{"formula": "C16H20N2OS", "sg": "P-1", "xc": "r2SCAN+rVV10 shifted to the HSE06 gap", "direct optical absorption onset E_onset at 1 μm⁻¹ [eV]": 4.15, "theoretical blueshift of the absorption onset from the bandgap [eV]": 0.09, "direct optical absorption onset E_onset at 10 μm⁻¹ [eV]": 4.15, "direct absorption coefficient at 589 nm [per μm]": 0.00, "limiting efficiency of a 0.5-micrometre-thick solar cell based on the direct absorption spectrum [%]": 0.0}
{"formula": "K3VMo3O13·2H2O", "sg": "C2/m", "xc": "r2SCAN shifted to the HSE06 gap", "direct optical absorption onset E_onset at 1 μm⁻¹ [eV]": 4.50, "theoretical blueshift of the absorption onset from the bandgap [eV]": 0.04, "direct optical absorption onset E_onset at 10 μm⁻¹ [eV]": 4.65, "direct absorption coefficient at 589 nm [per μm]": 0.00, "limiting efficiency of a 0.5-micrometre-thick solar cell based on the direct absorption spectrum [%]": 0.0}
{"formula": "Na2CrH5", "sg": "Pnma", "xc": "r2SCAN shifted to the HSE06 gap", "direct optical absorption onset E_onset at 1 μm⁻¹ [eV]": 4.86, "theoretical blueshift of the absorption onset from the bandgap [eV]": 0.12, "direct optical absorption onset E_onset at 10 μm⁻¹ [eV]": 5.17, "direct absorption coefficient at 589 nm [per μm]": 0.00, "limiting efficiency of a 0.5-micrometre-thick solar cell based on the direct absorption spectrum [%]": 0.0}
{"formula": "Ta2O3(TeO3)2", "sg": "P2_1/c", "xc": "r2SCAN shifted to the HSE06 gap", "direct optical absorption onset E_onset at 1 μm⁻¹ [eV]": 4.80, "theoretical blueshift of the absorption onset from the bandgap [eV]": 0.10, "direct optical absorption onset E_onset at 10 μm⁻¹ [eV]": 4.99, "direct absorption coefficient at 589 nm [per μm]": 0.00, "limiting efficiency of a 0.5-micrometre-thick solar cell based on the direct absorption spectrum [%]": 0.0}